We ran PBEsol on the (1 0 0) face of In2AlAs3 (C2, No. 5) (slab thickness = 6.3 Å) and found that its ionization potential (IP) is 5.06 eV.
When the (0 1 0) face of GaAlS2Se (Cm, No. 8) (slab thickness = 9.3 Å) is calculated with HSE06, the average nearest-neighbor distance is 2.232 Å, the distance between the top and bottom atomic planes of the slab is 9.259 Å and the minimum atomic pair distance r_min is 2.167 Å.
We ran SevenNet-l3i5+D3(BJ) (machine-learned potential) on AlMg2SbO6 (R3) and found that its Voigt–Reuss–Hill shear modulus is 104.5 GPa, its VRH-averaged elastic modulus E is 263.3 GPa, its elastic constant C11 is 334.8 GPa, its elastic constant C12 is 123.7 GPa, its elastic constant C13 is 106.4 GPa and its elastic constant C33 is 302.1 GPa.
When Ta2Nb3VGe4 (Amm2, No. 38) is calculated with PBEsol, the DOS near EF (about ±0.4 eV) is 0.635 states/eV per atom and the E_mix (ref. TaNb2Ge2 and TaV2Ge2, both P4/mbm) is 11.14 meV/atom.